Calculated properties

When p-type conduction in Ba2MgB6O12 (R-3, #148) is calculated with r2SCAN with spin–orbit coupling, the S at carrier concentration 1e+18 cm⁻³ and T = 300 K is 732 uV/K, the S at carrier concentration 1e+19 cm⁻³ and T = 300 K is 534 uV/K, the S at carrier concentration 1e+20 cm⁻³ and T = 300 K is 335 uV/K and the S at carrier concentration 1e+21 cm⁻³ and T = 300 K is 134 uV/K.